formula & system & functional & remark & Bader charge of N (ground state) [e] & Bader charge of N (with the core hole, counting its charge) [e] & adsorbate's gain of Bader electrons with the core hole (which overstates the charge transfer) \\
\hline
β-Si3N4(0001) with 6.0 NH2 and 6.0 NH per nm² & N atom (in AlCl2H5HfN3; bonded to 2 H, Al and Hf) of the adsorbed product of the step Hf-N-H* + AlCl3 → Hf-N-AlCl2* + HCl (earlier: HfCl4 binds at N-H and loses Cl as HCl, then NH3 replaces the grafted group's Cl with NH2, releasing HCl (three times)), coverage 0.67 per nm² & r2SCAN on r2SCAN+rVV10 geometries & the product may have lower forms & -1.55 & -1.39 & 0.18 \\